DFT results

LAK ΔSCF on r2SCAN geometries gives an In atom (neighbours O at 2.04, 2.07, 2.12, 2.20 and 2.33 Å; nearest metal Zn at 3.24 Å) in InGaZnO$_4$ (amorphous) (undefected host, quenched structure no. 6) (remark: not checked against measurements; a learned potential made the glass) a ΔE$_B$(In 3d) with respect to the pristine-film In average of -0.32 eV.